Simulation summary

Ir in #225, (111) cleavage through a layer of substitutional Mg on Ir sites, magnesium sheet concentration 3.91/nm², equivalent to 1 in every 4 primitive planar cells, neutral supercell, split at an interlayer distance of 2.22 Å / PBEsol on rescaled r2SCAN geometries (remark: not checked against measurements) / change in rigid work of separation per Mg atom relative to the pure crystal -0.11 eV / ideal cleavage strength (rigid separation, estimated at the opening where the r2SCAN stress peaks) 41.8 GPa / relative change in cohesive strength vs. the pure crystal (estimated at the r2SCAN peak-stress separation) -6.5 %
α-cristobalite SiO2(101) surface with 4.9 single silanol groups per nm², band of the Si-O stretch of O bonded to Hf and Si (one mode per cell) at the reacting site after the step O-H* + Hf(MeCp)2Me(OMe) → O-Hf(MeCp)2(OMe)* + CH4, 1.6 nm² per periodic cell / rev-vdW-DF2 (remark: not checked against measurements; the product may have lower forms) / IR intensity per cell with the field normal to the surface 290 km/mol